Computed values

Y3Ni2RhAs3 in Cmcm; r²SCAN; energy of formation: -1.2 eV/atom
Ti$_{2}$HfCr$_{3}$In$_{2}$Tl$_{4}$Se$_{16}$ in C2; r²SCAN (remark: the magnetic order is undecided); net moment: 0.0 μB/atom
MoTeSe in P$\bar{6}$m2; r2SCAN+rVV10; theoretical band gap: 0.6 eV
ScIn2GaO6 in R3; r²SCAN; shear modulus: 80 GPa; Young's modulus: 211 GPa
Ta$_{6}$Zn$_{3}$LaBa$_{8}$O$_{27}$ in P$\bar{3}$1m; r²SCAN; net moment: 0.0 μB/atom
YBi14MoAs8S12 in Cm; HSE06; theoretical band gap: 0.8 eV
GaPt$_{3}$Ge$_{5}$ in P3m1; r²SCAN; energy of formation: -0.4 eV/atom
SrBa$_{2}$Li$_{6}$Te$_{6}$ in R$\bar{3}$; r2SCAN+rVV10; net moment: 0.0 μB/atom